* NaNbS2 (space group P6_3/mmc): DFT-r2SCAN formation enthalpy -1.4 eV atom⁻¹
* HoPS (space group Pnma): DFT-r2SCAN formation enthalpy -1.8 eV atom⁻¹
* SrRhGe3 (space group I4mm): DFT-r2SCAN formation enthalpy -0.6 eV atom⁻¹
* MgGaAlSe4 (space group I-4): r2SCAN+rVV10 formation enthalpy -1.0 eV atom⁻¹
* Co2(OH)3Cl (space group C2/m): r2SCAN+U formation enthalpy -1.2 eV atom⁻¹
* double perovskite Sr2LaBiO6: DFT-r2SCAN formation enthalpy -2.6 eV atom⁻¹
* ordered Hg0.25Cd0.75S (space group P-43m): r2SCAN+rVV10 formation enthalpy -0.6 eV atom⁻¹
* CaF2-type cobalt disilicide: DFT-r2SCAN formation enthalpy -0.4 eV atom⁻¹; vs measured: formation enthalpy -24.6 kcal/mol (298 K)
* AgPN2 (space group I-42d): DFT-r2SCAN formation enthalpy -0.2 eV atom⁻¹
* manganese tetrafluoroborate (Mn(BF4)2) (space group Pnma): r2SCAN+U formation enthalpy -3.1 eV atom⁻¹
* RbVO2(SO4)·3H2O (space group P2_1): DFT-r2SCAN formation enthalpy -1.6 eV atom⁻¹
* Hg2PCl2 (space group C2/m): r2SCAN+rVV10 formation enthalpy -0.6 eV atom⁻¹